Computed values

an isolated Co adatom on Cu(111) with 25% Al in the top layer was studied in DFT (PBEsol) (remark: not checked against measurements; the added element's arrangement is assumed), where its hopping diffusion barrier in the easiest direction equals 0.110 eV.